LDA+SOC predicts that PtPdSi in Amm2 has a density of states within about 0.2 eV of the Fermi level of 0.221 states/eV per atom.
MS1 gives CrCo₂PdN in P4/mmm (uniaxial [001] strain of +2.4%) a density of states within about 0.2 eV of the Fermi level of 0.632 states/eV per atom, a spin polarisation near the Fermi level of 11.72 %, a largest spin moment on one atom of 2.732 μB, an energy relative to the unstrained cell of 4.531 meV/atom and a uniaxial stress, positive in tension of 4.464 GPa.
HSE06 hybrid DFT gives PbTiH4 in R-3m a density of states within about 0.2 eV of the Fermi level of 0.215 states/eV per atom.
r2SCAN+rVV10 predicts that Ti₄CuNi in P4/mmm (under 8 GPa) has a density of states within about 0.2 eV of the Fermi level of 0.573 states/eV per atom.
mBEEF predicts that TaTcIrGa in P42/mmc (on the lattice of TaTcIrAl) has a density of states within about 0.2 eV of the Fermi level of 0.123 states/eV per atom.
optB88-vdW predicts that WPt₅ in P4/mmm has a density of states within about 0.2 eV of the Fermi level of 1.255 states/eV per atom.
DFT (PBEsol) gives ScZr₇ in Immm a density of states within about 0.2 eV of the Fermi level of 0.801 states/eV per atom.
DFT (PBEsol) gives TiCrP in P6̄2m (biaxially strained by +2.4% in the (0001) plane, cell otherwise fixed) a density of states within about 0.2 eV of the Fermi level of 0.546 states/eV per atom, an energy relative to the unstrained cell of 23.03 meV/atom and a mean in-plane stress, positive in tension of 11.77 GPa.